{"compound": "ordered TiIrCoGa0.5Al0.5", "space_group": "P-4m2", "system": "neutral cobalt-on-titanium antisite (Co_Ti) (site 1 of 2), calculated in a cell of 32 atoms", "method": "r2SCAN meta-GGA", "near-Fermi-level density of states (DOS, window half-width ≈ 0.4 eV) [states/eV per atom]": 0.316, "spin polarization near the Fermi level [%]": 64.67, "cell spin magnetic moment [μB]": 11, "largest local spin magnetic moment μ_spin [μB]": 2.050}
{"compound": "Al6CuIr", "space_group": "P4/mmm", "method": "BEEF-vdW", "near-Fermi-level density of states (DOS, window half-width ≈ 0.4 eV) [states/eV per atom]": 0.399}
{"compound": "La2VRh3As4", "space_group": "C222", "system": "Pb substituting for As (site 2 of 3), 1 in 12", "method": "r2SCAN+rVV10", "near-Fermi-level density of states (DOS, window half-width ≈ 0.4 eV) [states/eV per atom]": 0.483, "spin polarization near the Fermi level [%]": 8.07, "cell spin magnetic moment [μB]": 7.061, "largest local spin magnetic moment μ_spin [μB]": 2.216}
{"compound": "Mo3Nb", "space_group": "P4/mmm", "system": "titanium substitutional on niobium (Ti_Nb), 1 out of 8", "method": "r2SCAN+SOC", "near-Fermi-level density of states (DOS, window half-width ≈ 0.4 eV) [states/eV per atom]": 0.528}
{"compound": "Pd5CuSe8", "space_group": "I-4m2", "system": "neutral Se vacancy (next to 4 Pd), 28-atom cell", "method": "r2SCAN+D3(BJ)-ATM", "near-Fermi-level density of states (DOS, window half-width ≈ 0.4 eV) [states/eV per atom]": 0.487}
{"compound": "MnMgP", "space_group": "P4/nmm", "system": "tin substitutional on magnesium (Sn_Mg), 1 out of 8", "method": "DFT (PBEsol)", "near-Fermi-level density of states (DOS, window half-width ≈ 0.4 eV) [states/eV per atom]": 0.629, "spin polarization near the Fermi level [%]": -21.23, "cell spin magnetic moment [μB]": 9.131, "largest local spin magnetic moment μ_spin [μB]": 1.453}
{"compound": "SnIrNp", "space_group": "P-62m", "method": "r2SCAN meta-GGA", "near-Fermi-level density of states (DOS, window half-width ≈ 0.4 eV) [states/eV per atom]": 0.817, "spin polarization near the Fermi level [%]": 57.68, "largest local spin magnetic moment μ_spin [μB]": 3.574}
{"compound": "Al5CuMoW", "space_group": "P4/mmm", "system": "titanium substitutional on tungsten (Ti_W), 1 out of 4", "method": "r2SCAN meta-GGA", "near-Fermi-level density of states (DOS, window half-width ≈ 0.4 eV) [states/eV per atom]": 0.271}
{"compound": "Co4TaZr", "space_group": "F-43m", "system": "aluminum substitutional on cobalt (Al_Co), 1 out of 16", "method": "r2SCAN meta-GGA", "near-Fermi-level density of states (DOS, window half-width ≈ 0.4 eV) [states/eV per atom]": 1.056, "spin polarization near the Fermi level [%]": 2.86, "cell spin magnetic moment [μB]": 17.9, "largest local spin magnetic moment μ_spin [μB]": 1.426}
{"compound": "Ni2IrSb6", "space_group": "P-31m", "system": "cobalt substitutional on nickel (Co_Ni), 1 out of 6", "method": "HISS", "near-Fermi-level density of states (DOS, window half-width ≈ 0.4 eV) [states/eV per atom]": 0.276}
{"compound": "NiPdScMg", "space_group": "F-43m", "system": "neutral scandium-on-magnesium antisite (Sc_Mg), calculated in a cell of 32 atoms", "method": "AM05", "near-Fermi-level density of states (DOS, window half-width ≈ 0.4 eV) [states/eV per atom]": 0.625}
{"compound": "Zn3YMg3", "space_group": "P63/m", "method": "HSE06 hybrid DFT", "near-Fermi-level density of states (DOS, window half-width ≈ 0.4 eV) [states/eV per atom]": 0.316}
{"compound": "Mg6GaO8", "space_group": "Fm-3m", "method": "vdW-DF-C09", "near-Fermi-level density of states (DOS, window half-width ≈ 0.4 eV) [states/eV per atom]": 0.540}
{"compound": "IrLaO4", "space_group": "P21/c", "method": "DFT (PBEsol)", "near-Fermi-level density of states (DOS, window half-width ≈ 0.4 eV) [states/eV per atom]": 0.646}
{"compound": "1T'-TaTe2", "space_group": "C2/m", "system": "La substituting for Ta (site 2 of 2), 11.1% La", "method": "r2SCAN+D3(BJ)-ATM+SOC", "remark": "doubtful: the cells may differ in a second way, such as a distortion that only some of them made, so their differences needn't come from the stated change", "near-Fermi-level density of states (DOS, window half-width ≈ 0.4 eV) [states/eV per atom]": 0.437}
{"compound": "Ni2FeGeO6", "space_group": "R3", "system": "neutral germanium interstitial (Ge_i), calculated in a cell of 40 atoms", "method": "DFT (PBEsol)", "remark": "doubtful", "near-Fermi-level density of states (DOS, window half-width ≈ 0.4 eV) [states/eV per atom]": 0.435, "spin polarization near the Fermi level [%]": -35.68, "cell spin magnetic moment [μB]": 29.61, "largest local spin magnetic moment μ_spin [μB]": 3.695}
{"compound": "IrCuIn4", "space_group": "Fmmm", "system": "Fe substituting for Cu, 1 in 4", "method": "HISS", "near-Fermi-level density of states (DOS, window half-width ≈ 0.4 eV) [states/eV per atom]": 0.392, "spin polarization near the Fermi level [%]": 0.32, "cell spin magnetic moment [μB]": 3.311, "largest local spin magnetic moment μ_spin [μB]": 3.369}
{"compound": "Ag5ZnIn", "space_group": "P4/mmm", "system": "neutral Ag vacancy (11-fold site), 28-atom cell", "method": "HSE06 hybrid DFT", "near-Fermi-level density of states (DOS, window half-width ≈ 0.4 eV) [states/eV per atom]": 0.296}
{"compound": "AlTa8", "space_group": "C2/m", "method": "DFT (PBEsol)", "near-Fermi-level density of states (DOS, window half-width ≈ 0.4 eV) [states/eV per atom]": 0.977}
{"compound": "MoTa4Ti", "space_group": "P-1", "method": "DFT (PBEsol)", "near-Fermi-level density of states (DOS, window half-width ≈ 0.4 eV) [states/eV per atom]": 1.159}
{"compound": "Pt2GeSi2", "space_group": "P-1", "method": "optB88-vdW", "near-Fermi-level density of states (DOS, window half-width ≈ 0.4 eV) [states/eV per atom]": 0.318}
{"compound": "CuCo7", "space_group": "R-3m", "method": "vdW-DF-cx", "near-Fermi-level density of states (DOS, window half-width ≈ 0.4 eV) [states/eV per atom]": 1.108, "spin polarization near the Fermi level [%]": -63.09, "largest local spin magnetic moment μ_spin [μB]": 1.615}
{"compound": "Al2Cu3Y", "space_group": "P6/mmm", "method": "BLYP", "near-Fermi-level density of states (DOS, window half-width ≈ 0.4 eV) [states/eV per atom]": 0.471}
{"compound": "AuSr2Ge3", "space_group": "Fmmm", "system": "neutral germanium vacancy (V_Ge) (site 2 of 2), calculated in a cell of 24 atoms", "method": "rMS-RPBEl", "near-Fermi-level density of states (DOS, window half-width ≈ 0.4 eV) [states/eV per atom]": 0.330}